When Li3Cu2Al (P-3m1) is calculated with PBEsol with the coupling to phonons, the Sommerfeld constant γ is 7.47 mJ/(mol K²).

When Al$_2$YC$_2$ (P6$_3$/mmc) is calculated with DFT (r2SCAN) (remark: the magnetic order is undecided), the magnetization M is 0.1 μB/atom.

When BaMgSnS4 (I-4) is calculated with r2SCAN, averaged at 300 K, the avg. m$_h$* is 1.80 m_e.

When HfO$_5$Cl$_2$ (C222$_1$) is calculated with GW (G0W0 from r2SCAN), the calculated energy gap is 6.0 eV.

We ran DFT (r2SCAN) on CaMgGe2N4 (I-4) and found that its mean atomic volume is 12 Å^3/atom.

When ScCuSn (P63mc) (compare: structure) is calculated with DFT-PBEsol, the PBEsol band gap is 0.00 eV.

We ran r2SCAN+rVV10 on ThGeTe (P4/nmm) and found that its formation energy from the elements is -1.1 eV per atom.

We ran r2SCAN+rVV10 on SrSbI (P4/nmm) and found that its optical transmission window width above the lowest-energy plasmon is 0.21 eV, its spectral width of the hyperbolic region is 2.03 eV, its CIE 1976 a,b chroma is 51, its color coordinate L* is 73, its CIE a* is 8 and its colour coordinate b* is 50.

When zircon-type hafnium orthosilicate is calculated with DFT-PBEsol, the thermal pressure coefficient at 300 K (PBEsol) is 1.95 MPa/K.

We ran crystal optics for second-harmonic generation (r2SCAN's bands, shifted to HSE06's gap) on AlNaTe$_2$ (I-42d) (wavelength: 1550) and found that its double refraction for 1550 nm light is 0.003.

We ran DFT (r2SCAN) on inverse Heusler Fe2CoSi (F-43m) and found that its mean atomic volume is 11 Å^3/atom.

When RbB$_2$F$_7$ (P1) is calculated with r2SCAN+rVV10, the formation energy from the elements is -3.2 eV per atom.